Calculated properties

Task: estimate the DFT-PBEsol result for Rh in Fm-3m.
Answer: cohesive energy 6.67 eV/atom
As measured, it has a cohesive energy of 5.76 eV per atom (sublimation enthalpy).

Q: What does rev-vdW-DF2 give for Pd in Fm-3m?
A: The cohesive energy is 4.02 eV/atom.
Experiment gives it a cohesive energy of 376.6 kJ/mol (enthalpy of atomisation).